First-principles data

low-density amorphous InGaZnO$_4$ (5.53 g/cm³), O atom (bonded to 3 Ga; to 4 Ga without the defect; 2.21 Å from the defect) at an O vacancy (charge +2; the missing O was bonded to 3 Ga and 1 Zn; nearest metals Ga at 2.1 Å, Zn at 2.3 Å, Ga at 2.4 Å, Ga at 2.4 Å and Ga at 3.1 Å) by LAK on r²SCAN geometries (remark: such values missed their lab check; a learned potential made the glass) => C_Q (e²qQ/h) of ¹⁷O 4.78 MHz